Computed values

Q: What does HSE06 give for a defect pair of O-site F and O-site F in C-type Y2O3 (charge -1, spin 1/2, about C1 symmetry, nucleus: O with 4 Y at 2.22 to 2.29 Å, 4.06 Å from the atom with the most spin)?
A: The p-orbital spin population in the atom's PAW sphere is 0.012 electrons.

Q: What does HSE06 give for a Ti interstitial in ordered In0.25Al0.75P [P-43m, #215] (alloy with an ordered atomic arrangement) (remark: a lower state may be missing; less sure for a partly filled d or f shell; a charge may not be stable; the host's gap may be too narrow; this method missed its lab check)?
A: The charge-state transition level (4+/3+) referenced to the VBM is 0.04 eV and the charge-state transition level (4+/3+) under the CBM is 2.36 eV.

Task: estimate the rev-vdW-DF2 result for the dissociation of adsorbed SiH2I2 into adsorbed SiHI2 and H on CH2CHCH2-precovered Co/Si-terminated CoSi(100) (3.4 CH2CHCH2/nm²) (lateral cell area: 1.17 nm²) (remark: the layer rearranges into a higher form than its reference, and a lower one may exist).
Answer: Si–H distance in the transition state, breaking bond 2.17 Å, magnitude of the TS imaginary frequency with the slab atoms held fixed 379 cm-1, q_ads(TS), net Bader charge -0.22 e and ZPVE correction to the forward barrier height -0.04 eV

Q: What does B3LYP-D4/C-PCM give for the sixth intermediate in the aqueous cleavage of the Si-N bond of Si(OSiH3)2(NH2)-NHSiH3 (a cluster model of silicon oxynitride) by HF with H3PO4 (3 further explicit waters, etchant at 1 mol/L, its parts already together, associative path; at this point: adduct)?
A: The Si(central)–N(leaving) bond length is 1.959 Å, the new-bond length d(Si–F) is 1.710 Å and the new bond–leaving group bond angle is 89 deg.

Q: What does HSE06 on r2SCAN geometries give for an O atom (bonded to 3 In and 1 Zn; 3.52 Å from the defect) at an O vacancy with one H 2.3 Å away (charge -1; as H on metal; the missing O was bonded to 3 In and 1 Ga; the metals nearest to the vacant site are Ga at 1.8 Å, In at 2.1 Å, In at 2.3 Å, In at 2.7 Å and Zn at 3.0 Å) in amorphous indium gallium zinc oxide with an atomic ratio of In:Ga:Zn = 3:1:2 (remark: such values missed their lab check; a learned potential made the glass; the structure isn't a minimum in HSE06; it may ionize in a larger cell; metals trap two of the electrons, and in HSE06 such forms are almost never as stable as charge +1)?
A: The ¹⁷O quadrupole coupling constant (C_Q) is -3.51 MHz.

Task: estimate the HSE06 result for the O–vacancy pair in diamond (C) (overall spin moment 3 μB when the defect charge is -1, 2 μB when it is -2) (remark: the spin is unsure; a lower electronic state was found; from an extrapolated curve; such barriers missed their lab check, and real ones can be far lower).
Answer: classical electron capture barrier at charge -1 from the configuration coordinate diagram 0.03 eV

Q: What does r²SCAN give for Se-doped Σ5 (210)[001] symmetric tilt grain boundary of bcc Mo (solute swapped for a Mo atom 1.1 Å from the plane of the boundary, one per 0.89 nm² of boundary area) (remark: this method missed its lab check)?
A: The ΔE_seg (bulk Mo substitutional reference, negative = exothermic segregation) is -1.08 eV.

Task: estimate the G0W0@ωB97X-D3(BJ)//ωB97X-D3(BJ) result for gaseous GaMe2(SiH3) (name: dimethyl(silyl)gallium) (remark: not checked against measurements).
Answer: electron binding energy of occupied level 2, numbered downward from the highest with degenerate levels taken together 10.0 eV, electron binding energy of occupied level 3, numbered downward from the highest with degenerate levels taken together 12.3 eV, electron binding energy of occupied level 4, numbered downward from the highest with degenerate levels taken together 13.8 eV, electron binding energy of occupied level 5, numbered downward from the highest with degenerate levels taken together 13.9 eV, electron binding energy of occupied level 6, numbered downward from the highest with degenerate levels taken together 17.6 eV and electron binding energy of occupied level 7, numbered downward from the highest with degenerate levels taken together 21.9 eV

Q: What does r2SCAN+rVV10 give for the band of the antisymmetric C-H stretch of CH3 bonded to Si (4 modes per cell) at the reacting site before the step O-H* + SiMe3(NMe2) → O-SiMe3* + HNMe2 on alpha-cristobalite SiO2(101) with mixed OSiMe3/OH termination (2.4 and 2.4 groups/nm², respectively) (A_cell = 1.6 nm²) (remark: one of several forms of this termination)?
A: The ⟨d⟩ of the stretching bonds is 1.094 Å and the bond-parallel Cartesian force constant k∥ between the two bonded atoms is 30.2 eV/Å².

Q: What does rev-vdW-DF2 give for subsurface N interstitial in Cu(110) (energetically most favourable site up to 2.15 Å into the slab, at 1.8 N atoms per square nanometre) (remark: a host atom moved far off its site)?
A: The max. host atom displacement is 1.23 Å and the host deformation energy is 0.78 eV.

Q: What does PBEsol on HSE06 geometries give for a defect pair of Mg-site Ga and Mg-site Li in MgO [Fm-3m, #225] (charge +1, spin 1/2, about Cs symmetry, nucleus: O with 5 Mg at 2.14 to 2.22 Å and 1 Li at 2.31 Å, with the most spin) (remark: HSE06, which gave the structure, may spread the hole too far)?
A: The ¹⁷O Fermi contact term is -14.3 MHz, the A_dip(¹⁷O) (A∥ = A_iso + 2A_dip) is -50.3 MHz, the ¹⁷O CQ is -6.13 MHz and the N↑ − N↓ in the atom's Voronoi cell is 0.341 electrons.

Q: What does r2SCAN-D4/SMD//B3LYP-D4 with no outer waters give for the aqueous conversion of [Ru(HO2)3(H2O)3]⁺ (distorted octahedral, singlet, ligand bound by 3 O, protonated at O ×3) to [Ru(HO2)3(H2O)3]⁺ (octahedral, triplet, ligand bound by 3 O, protonated at O ×3) (ligand, in any protonation state: peroxide) (remark: not checked against measurements; a structure keeps a stray imaginary mode)?
A: The ΔG⦵ at 25 °C is 20.4 kJ mol⁻¹.

Q: What does rev-vdW-DF2 give for the reaction Al(CH3CH(CH2)CH3)2(Cp)* → Al(CH3CH(CH2)CH3)(Cp)* + CH3CH(CH2)CH3* on Al/Cu-terminated θ-CuAl2(101) (remark: this method puts whole depositions too far uphill)?
A: The reaction energy at infinite separation of the adsorbed species is -0.12 eV.

Task: estimate the r2SCAN with semicore states result for an In atom (bonded to 5 O at 2.07 to 2.18 Å) in a-InGaO (In:Ga = 3:1) (non-defective cell, melt-quench realization 8) (remark: such values missed their lab check, which had only other elements; a learned potential made the glass).
Answer: ¹¹⁵In quadrupolar coupling constant C_Q -209 MHz

Task: estimate the RPBE result for Zr at the coincidence interface of Ru(0001) with Si-terminated 3C-SiC(111) (one solute atom per 0.76 nm², matched at 4:3 surface cells, rotated by 30°, SiC strained by 1.4% and 1.4%) (remark: the same calculation in r2SCAN missed its lab check; an idealized interface, with no sites tried inside the SiC; a lower, rearranged form on a fracture surface isn't counted; includes a transfer of charge that parted faces wouldn't have).
Answer: Rice-Wang embrittlement energy per solute atom, signed negative for embrittlers and positive for cohesion enhancers, solute ending up on the SiC fracture surface 1.52 eV

Task: estimate the HSE06 result for As-site Br in luzonite Ga0.75Al0.25As (alloy with an ordered atomic arrangement).
Answer: charge-state transition level (2+/0) referenced to the VBM 1.45 eV and charge-state transition level (2+/0) under the CBM 0.22 eV